When HgVTeO6 (C2/c, monoclinic) is calculated with DFT-r2SCAN, the ΔH_f is -1.45 eV/atom.
We ran r2SCAN+rVV10 on C16H19NO3 (P-1) and found that its ΔH_f is -0.13 eV/atom.
We ran r2SCAN+rVV10 on NaGaTeSe (Cc, monoclinic) and found that its ΔH_f is -0.84 eV/atom.
We ran r2SCAN+rVV10 on TlAg3TiSe4 (P-43m, cubic) and found that its ΔH_f is -0.54 eV/atom.
We ran DFT-r2SCAN on HoPtGa (Pnma, orthorhombic) and found that its ΔH_f is -1.23 eV/atom.
We ran r2SCAN+rVV10 on Tl6I3ClF2 (C2/m, monoclinic) and found that its ΔH_f is -1.13 eV/atom.
We ran DFT-r2SCAN on Zr2MnFe3 (R-3m) and found that its ΔH_f is -0.19 eV/atom.
When Co4Ta2O9 (P-3c1, trigonal) is calculated with r2SCAN+U, the ΔH_f is -2.18 eV/atom.
We ran DFT-r2SCAN on Sr2Pt(OH)8 (P21/c, monoclinic) and found that its ΔH_f is -1.52 eV/atom.
When K4CrS4 (P42/nmc, tetragonal) is calculated with r2SCAN+rVV10, the ΔH_f is -1.25 eV/atom.
We ran DFT-r2SCAN on MgV4AlC2 (P-6m2) and found that its ΔH_f is -0.44 eV/atom.
We ran DFT-r2SCAN on Ba4Sr3Ca (C2/m, monoclinic) and found that its ΔH_f is -0.01 eV/atom.
We ran r2SCAN+rVV10 on C21H14ClFO2 (P-1, triclinic) and found that its ΔH_f is -0.12 eV/atom.
When Y6SnAs3S2 (C2/m, monoclinic) is calculated with DFT-r2SCAN, the ΔH_f is -1.80 eV/atom.
We ran r2SCAN+U on Rb3PbNp2O9 (P-3m1, trigonal) and found that its ΔH_f is -2.42 eV/atom.
When CePtGe (Pmmn, orthorhombic) is calculated with DFT-r2SCAN, the ΔH_f is -1.17 eV/atom.
We ran DFT-r2SCAN on Mg5Cu6Zn (Immm, orthorhombic) and found that its ΔH_f is -0.07 eV/atom.
We ran r2SCAN+rVV10 on Rb3KAu2Sb2 (Pm, monoclinic) and found that its ΔH_f is -0.57 eV/atom.
We ran DFT-r2SCAN on NaTiSbO5 (C2/c) and found that its ΔH_f is -2.34 eV/atom.
When CoNb4C2S4 (P2/m) is calculated with DFT-r2SCAN, the ΔH_f is -0.95 eV/atom.
We ran DFT-r2SCAN on Hf4GeP (P4/mcc, tetragonal) and found that its ΔH_f is -0.89 eV/atom.
We ran r2SCAN+rVV10 on Sr2ZnBi2 (Cmc21, orthorhombic) and found that its ΔH_f is -0.84 eV/atom.
We ran DFT-r2SCAN on Tc3NiP4 (Pm, monoclinic) and found that its ΔH_f is -0.63 eV/atom.
When Mg3MnO4 (Pmmm, orthorhombic) is calculated with r2SCAN+U, the ΔH_f is -2.76 eV/atom.